First-principles data

BaAg3P in P3 / DFT-r2SCAN / magnetization M 0.00 μB per atom
V3NbO8 in C2, #5 / r2SCAN+U / rigidity modulus 99 GPa / elastic modulus 255 GPa
InNaGeAs in R-3m, #166 / r2SCAN+rVV10 / heat of formation -0.30 eV/atom
strontianite (SrCO3) in Pnma, #62 / DFT-r2SCAN / heat of formation -2.46 eV/atom [lab value: formation enthalpy -1218 kJ/mol, or -2.525 eV/atom (strontianite, 298 K)]